Simulation summary

- cubic indium oxide, Sn-O pair ($\mathrm{Sn_{In}}$–$\mathrm{O_{i}}$), 0 charge state, spin-1/2, at the In site with 6 O neighbors at an average distance of 2.19 Å, near-C1 symmetry: PBEsol on HSE06 geometries (remark: this charge is never the stable one) spin population summed over all In atoms 0.00 electrons, spin population summed over all O atoms 1.00 electrons, spin population summed over all Sn atoms -0.01 electrons